First-principles data

Nb self-diffusion along the Σ3 (112)[1-10] symmetric tilt grain boundary in bcc Nb by RPBE (remark: the same calculation in r2SCAN missed its lab check) -> migration barrier of the Nb vacancy (along [1-10]) 0.59 eV, migration barrier of the Nb vacancy (along [11-1]) 0.36 eV, migration barrier of the Nb self-interstitial (along [11-1]) 0.00 eV